α-quartz SiO2, (Cu_i + N_O) complex, charge +2, spin 1, about C1 symmetry, nucleus: O with 2 Si at 1.59 to 1.63 Å, 2.61 Å from the atom with the most spin
functional: HSE06
net p spin on the atom (in its PAW sphere): 0.038 electrons

Al5W (P6322), interstitial N
functional: RPBE + defect scattering theory
remark: not checked against measurements; only the initial slope, as a whole at.% may add far less
residual resistivity in the dilute limit (averaged over directions): 12.9 μΩ cm per at.%

α-Al2O3 (R-3c), C_i, total magnetization (μB): 0 for q = +4, 1 for q = +3, metastable minimum for q = +4
functional: HISS + one-dimensional multiphonon theory with HSE06 coupling
remark: the same atoms are lower as another defect; an unsure charge correction; the repulsion is overstated; such values missed their lab check badly, and real capture can be far faster
direct multiphonon capture cross-section at 300 K (hole capture at charge +3): 4.1e-23 cm²

clean C54-TiSi2(001) slab, W atom (bonded to 6 C, and to Si of the surface) of intact adsorbed W(CO)6, surface coverage 0.64 nm⁻²
functional: PBEsol ΔSCF on r2SCAN+rVV10 geometries
remark: its lab check passed, but had no case like this; the thin slab distorts; the surface is metastable, as it has a lower form; its calibration, in a metal, may not carry over; at best metastable, as a reacted form is lower; less sure for a transition metal in a compound
core-level W 4f7/2 binding energy (from the Fermi level, calibrated to one measured line): 31.24 eV

gaseous RuO4, partial pressure 10 Pa in 100 Pa of N2
functional: unimolecular rate theory on PBE0-D3(BJ)
remark: the same calculation in ωB97M-V missed its lab check on main-group rates; faster routes may be missing; the fastest channel needs a change of spin, so may be far slower
log10 of an upper bound on the total one-step unimolecular decomposition rate in s⁻¹ (100 °C): -35.8
log10 of an upper bound on the total one-step unimolecular decomposition rate in s⁻¹ (200 °C): -25.2
log10 of an upper bound on the total one-step unimolecular decomposition rate in s⁻¹ (300 °C): -18.4
log10 of an upper bound on the total one-step unimolecular decomposition rate in s⁻¹ (400 °C): -13.7

Ca-alloyed RP Sr4Ti3O10 (4 Sr → Ca per 2 f.u.), lowest arrangement found, stress-free, space group Aea2, the ideal Ruddlesden-Popper cell's axes a ≤ b
functional: LDA
remark: the same calculation in r2SCAN+rVV10 missed its lab check; the Ruddlesden-Popper cell can't hold tilts that may lower it; the cell is polar, so this may be a frozen ferroelectric's response
soft-mode frequency along a: 115 cm-1
soft-mode frequency along b: 115 cm-1
soft-mode frequency along c: 201 cm-1
soft-mode share of the ionic permittivity along a: 0.24
soft-mode share of the ionic permittivity along b: 0.24
soft-mode share of the ionic permittivity along c: 0.30

formation of InCl2 and HCl from InCl3 and a free H atom via gas-phase abstraction
functional: ωB97M-V//ωB97X-D3(BJ)
remark: this method missed its lab check on activation energies
activation enthalpy at 298 K (from separated reactants, doublet path): 3.1 kJ/mol

aqueous conversion of [Ru(H2P2O7)(H2O)5]⁺ (octahedral, doublet, ligand bound by 1 phosphoryl O, protonated at phosphoryl O ×2) to [Ru(H2P2O7)(H2O)4]⁺ (octahedral, doublet, ligand bound by 2 phosphoryl O, protonated at phosphoryl O ×2), balanced by liquid water; ligand, in any protonation state: pyrophosphate
functional: r2SCAN-D4/SMD//B3LYP-D4 with no outer waters
remark: not checked against measurements
standard Gibbs energy change at 25 °C: -11.0 kJ/mol

SiOCH3 adsorbed on Si-terminated HfSi(210) (axes b < c < a)
functional: rev-vdW-DF2
shortest bond from adsorbate O to surface Hf: 2.15 Å
shortest bond from adsorbate Si to surface Si: 2.44 Å
shortest bond from adsorbate Si to surface Hf: 2.74 Å
C-H bond length within the adsorbate: 1.10 Å
C-O bond length within the adsorbate: 1.44 Å
O-Si bond length within the adsorbate: 1.82 Å

hexagonal La2O3 (P-3m1), Si on La's site next to a vacancy of La, in its lowest form at each charge
functional: HSE06
remark: not checked against measurements
lowest principal value of the elastic dipole (positive if it expands the crystal) (charge -2, Fermi level at the valence band top): -10.2 eV
middle principal value of the elastic dipole (positive if it expands the crystal) (charge -2, Fermi level at the valence band top): -4.9 eV
highest principal value of the elastic dipole (positive if it expands the crystal) (charge -2, Fermi level at the valence band top): 3.2 eV

the gas-phase reaction ZrCp2(OEt)2 → ZrCp2(OEt) + OEt
functional: PBE0-D3(BJ)
remark: not checked against measurements
bond dissociation enthalpy at 298 K: 372.7 kJ/mol
reaction entropy at 298 K and 1 bar: 216 J/(mol K)

In/Nb co-doped tetragonal HfO2 (P42/nmc) with 3.12% In and 3.12% Nb on the cation sites, fully relaxed, single Hf30InNbO64 SQS
functional: r²SCAN
remark: the same calculation in r2SCAN+rVV10 missed its lab check
energy relative to the polar Pca21 phase: 73.4 meV per formula unit

bare Mo(110), reaction GaCl3 → GaCl2* + Cl* at a full inhibitor layer of butanethiol (bound by BuSH → C4H9S* + ½ H2; 5.9 per nm²), 1.54 nm² cell
functional: rev-vdW-DF2//r2SCAN+rVV10
remark: not checked against measurements; other bonds change too; the inhibitors move aside, over an unknown barrier; the top may be a constrained point on the way into the layer
transition-state energy (relative to the separated reactants): 1.32 eV

Si_3≡C• defect near the interface of SiO2 on the polar faces of 4H-SiC, 0.8 Å into the 4H-SiC from interface 2, the C face, (000-1), of 4H-SiC against SiO2, total charge 0, reaction: C-H + H2O → C-OH + H2
functional: r2SCAN+rVV10
remark: one path at one site in one model; not checked against measurements
forward barrier: 4.06 eV
reverse barrier: 1.80 eV
reaction energy (final less initial state): 2.26 eV

gas-phase insertion MoH2Cp2 + SiH2 → MoH(SiH3)Cp2
functional: transition-state theory with Eckart tunneling on ωB97M-V//ωB97X-D3(BJ)
remark: this method missed its lab check on rates; in ωB97M-V at 300 °C it's limited by collisions, so only an upper bound; overstated, as the saddle lies below the reactants; may be far slower at low pressure
log10 of the reaction probability per collision (100 °C, high-pressure limit): 0.0
log10 of the reaction probability per collision (200 °C, high-pressure limit): 0.0
log10 of the reaction probability per collision (300 °C, high-pressure limit): -0.1
log10 of the reaction probability per collision (400 °C, high-pressure limit): -0.4

β-Si3N4 (P63/m), C on N's site next to C on Si's site, charge 0, spin 1/2, on the N site with 3 Si at a mean 1.73 Å, about Cs symmetry, nucleus: N with 3 Si at 1.73 to 1.74 Å, 2.93 Å from the atom with the most spin, mean of 2 alike
functional: r2SCAN on HSE06 geometries
quadrupole coupling eQVzz/h of ¹⁴N: -2.23 MHz
net spin on the atom (in its Voronoi cell): 0.011 electrons